Within PBE+U, SbNi3F12 (Im-3m) is found to have a formation enthalpy of -2.27 eV/atom.

MgCdSnGeO6 (R3) was studied in DFT (PBE) (remark: doubtful: it includes the strain energy of another functional's geometry), where its formation enthalpy equals -1.68 eV/atom.